* cubic NbCo₄Ni [F-43m, cubic], neutral Nb-on-Co antisite (Nb_Co), 24-site supercell, all Δμ = 0 relative to the elemental phases: r2SCAN+rVV10 formation energy 1.12 eV
* orthorhombic Al₆As₅Sb [C222, orthorhombic], neutral Al interstitial (Alᵢ), 24-site supercell, all Δμ = 0 relative to the elemental phases: r2SCAN meta-GGA formation energy 3.60 eV
* trigonal HfNb₂VN₄ [P3m1, trigonal], neutral N vacancy (Vac_N) (next to 3 Hf, 1 N and 3 V), 32-site supercell, all Δμ = 0 relative to the elemental phases: DFT (PBEsol) formation energy 2.76 eV
* rhombohedral Ti₄Pt₃ [R-3, rhombohedral], neutral H interstitial defect (Hᵢ), Ti-rich environment, 28 atoms per supercell: r2SCAN meta-GGA formation energy 0.30 eV
* trigonal SrCuTeO₆ [P312, trigonal], neutral O vacancy (V_O), 27-site supercell, all Δμ = 0 relative to the elemental phases: HSE06 hybrid DFT (remark: doubtful: it includes the strain energy of another functional's geometry) formation energy -1.95 eV
* orthorhombic Mg₂Cd₃Se₂Te₃ [Imm2, orthorhombic], neutral Te vacancy (V_Te) (next to 2 Cd and 2 Mg), 30-site supercell, all Δμ = 0 relative to the elemental phases: DFT-LDA (remark: doubtful: it includes the strain energy of another functional's geometry) formation energy 3.01 eV
* monoclinic GeGa₄Se₇ [Pc, monoclinic], neutral Ge vacancy (V_Ge), 48-site supercell, all Δμ = 0 relative to the elemental phases: r2SCAN meta-GGA formation energy 2.04 eV
* SrLaCuTe3 [P-1], neutral Sr vacancy, 36-atom cell, from the pure elements: r2SCAN+D3(BJ) (remark: doubtful: it includes the strain energy of another functional's geometry) formation energy 5.10 eV
* cubic Nb₃Ru [Pm-3n, cubic], neutral C interstitial defect (Cᵢ), Ru-rich environment, 32 atoms per supercell: DFT (PBEsol) formation energy 1.05 eV
* monoclinic Pb₆S₂SeTe₃ [C2, monoclinic], neutral O interstitial defect (Oᵢ), 36-site supercell, all Δμ = 0 relative to the elemental phases: r2SCAN meta-GGA formation energy 0.37 eV
* Sr2Au3Zn4Al [P-4m2], neutral Au interstitial, 30-atom cell, from the pure elements: OFR2 (remark: doubtful: it includes the strain energy of another functional's geometry) formation energy 0.43 eV
* tetragonal GaBP₂ [P-4m2, tetragonal], neutral H interstitial defect (Hᵢ), 32-site supercell, all Δμ = 0 relative to the elemental phases: PET-OMat-S (machine-learned potential) formation energy 1.05 eV
* orthorhombic Rh₂Cd₅ [Pbam, orthorhombic], neutral Ar interstitial defect (Arᵢ), Rh-rich environment, 28 atoms per supercell: PET-OMat-S (machine-learned potential) formation energy 3.47 eV
* monoclinic TaWMo₂Se₈ [Cm, monoclinic], neutral Se vacancy (V_Se) (site 8 of 8), 24-site supercell, all Δμ = 0 relative to the elemental phases: r2SCAN meta-GGA (remark: doubtful: it includes the strain energy of another functional's geometry) formation energy 2.73 eV
* hexagonal Ti₆ZnTe₂ [P-62m, hexagonal], neutral Ti vacancy (V_Ti) (11-fold site), 27-site supercell, all Δμ = 0 relative to the elemental phases: DFT (PBEsol) formation energy 1.54 eV
* WPd2 [Immm], neutral W vacancy, 27-atom cell, Pd-rich: r2SCAN-L (remark: doubtful: it includes the strain energy of another functional's geometry) formation energy 1.32 eV
* cubic LaMnAl₃ [Pm-3m, cubic], neutral Al-on-La antisite (Al_La), 40-site supercell, all Δμ = 0 relative to the elemental phases: r2SCAN+SOC formation energy 3.71 eV
* NbPdCu4 [F-43m], neutral Pd vacancy, 24-atom cell, from the pure elements: HSE06 hybrid DFT (remark: doubtful: it includes the strain energy of another functional's geometry) formation energy 3.59 eV
* trigonal TaRhP [P31m, trigonal], neutral P vacancy (V_P) (3-fold site), 27-site supercell, all Δμ = 0 relative to the elemental phases: DFT (PBEsol) formation energy 3.93 eV
* Zn2Ga3Al6 [R-3m], neutral Ga-on-Zn antisite, 44-atom cell, from the pure elements: DFT-LDA (remark: doubtful: it includes the strain energy of another functional's geometry) formation energy -0.10 eV
* trigonal GaAl₃PAs₃ [P3m1, trigonal], neutral P-on-Ga antisite (P_Ga), 32-site supercell, all Δμ = 0 relative to the elemental phases: r2SCAN meta-GGA formation energy 2.67 eV
* Be17Ta2 [R-3m], neutral Be vacancy (12-fold site), 38-atom cell, Ta-rich: PET-MAD-S 1.6 (machine-learned potential) formation energy 1.45 eV
* rhombohedral Hf₂IrAl₃ [R-3m, rhombohedral], neutral Hf vacancy (V_Hf), 24-site supercell, all Δμ = 0 relative to the elemental phases: rSCAN (remark: doubtful: it includes the strain energy of another functional's geometry) formation energy 3.17 eV
* Mg2BeCdS4 [R3m], neutral Mg-on-Be antisite (site 1 of 2), 64-atom cell, from the pure elements: BEEF-vdW (remark: doubtful: it includes the strain energy of another functional's geometry) formation energy -1.35 eV
* SnZnSeTe, neutral Se vacancy (V_Se) in a sheet, 36-site supercell, all Δμ = 0 relative to the elemental phases: PET-OMAD-S (machine-learned potential) formation energy 2.36 eV
* trigonal ScNb₂B₆ [P-31m, trigonal], neutral Sc vacancy (V_Sc), 54-site supercell, all Δμ = 0 relative to the elemental phases: r2SCAN+SOC formation energy 3.62 eV
* monoclinic La₂NiAg [P2₁/m, monoclinic], neutral Ag-on-La antisite (Ag_La) (next to 3 Ag and 4 Ni), 32-site supercell, all Δμ = 0 relative to the elemental phases: r2SCAN meta-GGA formation energy 0.99 eV
* tetragonal Mg₂TiPd₉ [P4/mmm, tetragonal], neutral Pd vacancy (V_Pd) (site 2 of 4), 48-site supercell, all Δμ = 0 relative to the elemental phases: r2SCAN+D3(BJ) formation energy 1.59 eV
* rhombohedral GaAl₂BAs₄ [R3m, rhombohedral], neutral Al vacancy (V_Al) (site 1 of 2), 32-site supercell, all Δμ = 0 relative to the elemental phases: DFT-LDA (remark: doubtful: it includes the strain energy of another functional's geometry) formation energy 3.56 eV
* monoclinic In₂PSb [Pm, monoclinic], neutral P vacancy (V_P) (site 2 of 3), 24-site supercell, all Δμ = 0 relative to the elemental phases: SevenNet-0 (machine-learned potential) formation energy 1.46 eV
* trigonal WAlN₂ [P3m1, trigonal], neutral Al vacancy (V_Al) (site 1 of 2), 32-site supercell, all Δμ = 0 relative to the elemental phases: r2SCAN+SOC (remark: doubtful: it includes the strain energy of another functional's geometry) formation energy 5.43 eV
* CdZn3SnO6 [R3m], neutral O vacancy (next to 4 Zn), 33-atom cell, from the pure elements: r2SCAN+D3(BJ) formation energy 3.00 eV